Computed values

When a Li substitutional on Cd in Cd$_2$TeSe (No. 115) is calculated with DFT-HSE06, the (0/-) thermodynamic transition level above the valence band edge is 0.06 eV and the (0/-) thermodynamic transition level below the conduction band edge is 1.29 eV. We ran DFT-r2SCAN on the lanthanum–yttrium anti-site defect pair in LaY$_3$S$_6$ (No. 11) (charge: 0) and found that its energy cost of swapping two nearby atoms is 0.52 eV. When Si on Hf's site next to a vacancy of Hf in HfSiO4 (I41/amd) is calculated with DFT-r2SCAN, the (0/-) thermodynamic transition level above the valence band edge is 0.49 eV and the (-/2-) thermodynamic transition level above the valence band edge is 0.71 eV. We ran r2SCAN+rVV10 on Zn$_4$Te$_3$Se(110) (No. 215) (Zn$_2$TeSe-terminated, with Zn$_2$Te$_2$ beneath, from the bulk band edges) and found that its E$_{vac}$ − E$_{VBM}$ is 5.4 eV. We ran DFT-r2SCAN on Sr$_3$Al$_2$Ge$_4$(20$\bar{1}$) (No. 12) (Ge-terminated, with Al beneath and, on the other side, Ge-terminated, with Sr beneath) and found that its mean surface excess energy per unit area is 0.85 J m-2 and its average isotropic surface stress (positive = tensile) is -0.2 N/m. We ran DFT-HSE06 on MgGa$_2$V$_3$O$_8$(001) (No. 12) (terminated by a half layer of Mg, with Ga beneath, from the bulk band edges) and found that its E$_{vac}$ − E$_{VBM}$ is 4.4 eV. We ran r2SCAN+rVV10 on stannous sulfide(001) (No. 63) (SnS-terminated, with SnS beneath, from the bulk band edges) and found that its conduction band minimum below the vacuum level is 4.1 eV. Measurements on SnS (Pnma) find an electron affinity of 3.65 eV (single crystal, 300 K, XPS and IPES). We ran DFT-r2SCAN on a disordered solid solution of Pt$_3$In$_{0.75}$Mn$_{0.25}$ (No. 221) and found that its average Pt–In nearest-neighbor distance is 2.83 angstrom and its average Pt–Mn nearest-neighbor distance is 2.79 angstrom.